Calculated properties

Calculations on interstitial Ar in HfO2 [Pca21] with r2SCAN with HSE06 band edges (remark: the carriers may be the host's own; a lower state may be missing) yield a lowest stable charge of -2 e.
Calculations on a Ca dopant on a Si site in zinc-blende SiC with r2SCAN with HSE06 band edges (remark: a charge may not be stable) yield a lowest stable charge of -2 e.
With r2SCAN with HSE06 band edges, we obtain for interstitial Au in ZrO2 [Pca21] (remark: a lower state may be missing; the carriers may be the host's own; the guest may have taken a host atom's site; a further charge may be stable) a lowest stable charge of -1 e.
With r2SCAN+rVV10 with HSE06 band edges, we obtain for interstitial Al in 2H-WS2 [P63/mmc] (remark: a lower state may be missing; a further charge may be stable) a lowest stable charge of 0.00 e.